DFT results

When the (110) surface of B2 HfCo (Pm-3m) is calculated with RPBE, the E_ad of Cl using RPBE is -2.04 eV, the OH adsorption energy (RPBE) is -1.67 eV and the relative adsorption energy E_ad(Cl) − E_ad(OH) at the RPBE level is -0.38 eV.
When the Al5GaMn3Ge (010) surface (Cmcm, #63) is calculated with RPBE, the E_ad of Cl using RPBE is -0.71 eV.
When the AlZn (0001) surface (P63/mmc, #194) is calculated with RPBE, the E_ad of Cl using RPBE is -0.56 eV, the OH adsorption energy (RPBE) is 0.17 eV and the relative adsorption energy E_ad(Cl) − E_ad(OH) at the RPBE level is -0.73 eV.
When the Al5Co2 (0001) surface (P63/mmc, #194) is calculated with RPBE, the E_ad of Cl using RPBE is -1.91 eV, the OH adsorption energy (RPBE) is -1.57 eV and the relative adsorption energy E_ad(Cl) − E_ad(OH) at the RPBE level is -0.34 eV.
When the Ni2UAs2 (001) surface (P4/nmm, #129) is calculated with RPBE, the E_ad of Cl using RPBE is 0.01 eV.
We ran RPBE on the InCu4Hf (111) surface (F-43m, #216) and found that its E_ad of Cl using RPBE is -0.95 eV.
We ran RPBE on the τ-AlMn (101) surface and found that its E_ad of Cl using RPBE is -1.11 eV.
When the Al2CuNi (110) surface (Fm-3m, #225) is calculated with RPBE, the E_ad of Cl using RPBE is -0.72 eV, the OH adsorption energy (RPBE) is -0.45 eV and the relative adsorption energy E_ad(Cl) − E_ad(OH) at the RPBE level is -0.27 eV.